First-principles data

Compound  Space group  System  Method  Result  experiment
C$_{16}$H$_{12}$O$_{11}$U  No. 2  -  r2SCAN+rVV10  field gradient Vzz (U) 109 ×10²¹ V/m²; field gradient's asymmetry (U) 0.07  -
PbO-type FeSe  -  -  r2SCAN+rVV10  formation energy -0.4 eV per atom  formation enthalpy = -75.3 kJ/mol (298 K)
Rb2KInF6  Fm-3m  -  r2SCAN  elastic constant (C11) 87.2 GPa; elastic constant (C12) 14.1 GPa; elastic constant (C44) 6.4 GPa  -
Cs$_2$RbAg$_2$Br$_7$  No. 139  -  r2SCAN+rVV10  unscreened plasma energy of free electrons 2.31 eV; least unscreened plasma energy over polarisations 0.23 eV; lowest plasmon 1.61 eV; width of clear window above plasmon 0.00 eV; sunlight absorbed by an opaque piece 69 %; daylight through a 10 nm film 91 %  -
Sr$_2$Mg$_2$Ag$_{15}$  No. 166  -  r2SCAN  colour CIELAB (L*) 95; colour CIELAB (a*) 0.00; colour CIELAB (b*) 3; colour CIELAB (C*) 3  -
CrAs$_4$  No. 15  -  r2SCAN  shear modulus 48.7 GPa; Young's modulus 114 GPa; Poisson ratio 0.17; density 5.79 g/cm³; hydrostatic bulk modulus 56.6 GPa; universal anisotropy index 0.68  -
Na3Cr3USe8  R-3m  -  HSE06  calculated least direct gap 1.55 eV  -
Bi$_2$CuSbS$_5$  No. 36  -  r2SCAN  gap slope with pressure -50.6 meV/GPa; calculated gap slope with log volume 1.51 eV; calculated least direct gap slope with log volume 1.51 eV; hydrostatic bulk modulus 29.8 GPa  -
SrMgIrZn2  P4/mmm  193Ir Mössbauer spectrum  r2SCAN  isomer shift against Ir metal (Ir) 0.80 mm/s  -
CsBr$_2$  No. 139  -  r2SCAN+rVV10  distance to the next valence band 0.14 eV  -
LaPd2Au  R-3m  -  r2SCAN  mean interband ε2 from 800 to 2500 nm 23  -
AcHgIO$_6$  No. 149  -  HSE06  calculated least direct gap 3.22 eV; calculated band gap with spin-orbit coupling 3.05 eV; calculated least direct gap with spin-orbit coupling 3.15 eV  -
HfZrAs$_2$Se$_2$  No. 44  -  r2SCAN  bulk modulus 102 GPa  -
Mg8Au6Al  R-3  -  r2SCAN  plasma frequency 4.81 eV; rms Fermi velocity 7.13 ×10⁵ m/s; resistivity times mean free path 16.6 ×10⁻¹⁶ Ω m²; lowest plasma frequency 4.11 eV; highest plasma frequency 5.12 eV; resistivity times mean free path along best axis 15.4 ×10⁻¹⁶ Ω m²  -
Ca3Pt8Cu  R3m  -  r2SCAN  states at Fermi level with spin-orbit coupling 0.60 per eV per atom; cohesive energy with spin-orbit coupling 5.02 eV/atom  -
RbCuHF$_6$  No. 1  -  HSE06  calculated least direct gap 3.09 eV  -
C$_6$H$_{10}$O$_5$  No. 4  -  r2SCAN+rVV10  electrons per atom (filled shells, C 2p) 2.6; band centre from the valence band top (filled shells, C 2p) -5.06 eV; electrons per atom (filled shells, H 1s) 0.6; band centre from the valence band top (filled shells, H 1s) -5.32 eV; electrons per atom (filled shells, O 2p) 4.7; band centre from the valence band top (filled shells, O 2p) -3.58 eV  -
Ba$_2$Ag$_3$InGe$_4$  No. 115  -  r2SCAN  reflectance (450 nm) 49 %; reflectance (550 nm) 47 %; reflectance (633 nm) 45 %; reflectance (650 nm) 44 %  -
SrMgCu  No. 189  -  r2SCAN  resistivity times mean free path along worst axis 18.9 ×10⁻¹⁶ Ω m²  -
BaSbSe2F  P4/nmm  -  r2SCAN+rVV10  density 5.60 g/cm³  -
La2Ir4Ga3Ge  P-4m2  -  r2SCAN  plasma frequency 3.66 eV; rms Fermi velocity 4.20 ×10⁵ m/s; resistivity times mean free path 16.7 ×10⁻¹⁶ Ω m²; lowest plasma frequency 2.59 eV; highest plasma frequency 4.09 eV; resistivity times mean free path along best axis 13.6 ×10⁻¹⁶ Ω m²  -
Mo$_3$Mn$_3$B$_4$  No. 38  -  r2SCAN  plasma frequency 2.28 eV; rms Fermi velocity 2.58 ×10⁵ m/s; resistivity times mean free path 26.3 ×10⁻¹⁶ Ω m²; lowest plasma frequency 2.02 eV; highest plasma frequency 2.43 eV; resistivity times mean free path along best axis 24.3 ×10⁻¹⁶ Ω m²  -
W$_2$MnFe$_3$  No. 166  -  r2SCAN  field gradient Vzz (Fe) -2.99 ×10²¹ V/m²; field gradient's asymmetry (Fe) 0.36  -
C$_3$H$_5$KN$_4$O$_3$S  No. 14  -  r2SCAN+SOC  valence spin splitting 0.00 meV; valence spin splitting coefficient α 0.00 eV Å; conduction spin splitting 0.00 meV; conduction spin splitting coefficient α 0.00 eV Å  -
SrSc$_5$Al$_3$  No. 193  -  r2SCAN  volume 23 Å³ per atom  -
TaGeSi  No. 153  -  r2SCAN  plasma frequency 3.66 eV; rms Fermi velocity 4.32 ×10⁵ m/s; resistivity times mean free path 18.0 ×10⁻¹⁶ Ω m²; lowest plasma frequency 3.47 eV; highest plasma frequency 4.03 eV; resistivity times mean free path along best axis 17.9 ×10⁻¹⁶ Ω m²  -
C11H7Co2N3O7  P-1  -  r2SCAN+rVV10  net magnetic moment 0.1 μB per atom  -
NbNi$_{15}$Ge$_4$  No. 123  -  r2SCAN  states at the Fermi level per eV per atom of its element (Nb 4d) 0.11; states at the Fermi level per eV per atom of its element (Ni 3d) 0.23; states at the Fermi level per eV per atom of its element (Ge 4s) 0.002; states at the Fermi level per eV per atom of its element (Ge 4p) 0.14  -
SrMgAgAu2  I-4m2  -  r2SCAN  states at the Fermi level 0.35 per eV per atom  -
TiSn$_2$  No. 140  -  r2SCAN  net magnetic moment 0.0 μB per atom  -
SrCrP2O7  P21/c  -  r2SCAN+U  gap slope with pressure 18.3 meV/GPa; calculated gap slope with log volume -1.22 eV; calculated least direct gap slope with log volume -1.21 eV; log moment slope with log volume 0.04; hydrostatic bulk modulus 66.7 GPa  -
Rb$_2$PtAs  No. 63  -  r2SCAN+rVV10  net magnetic moment 0.1 μB per atom  -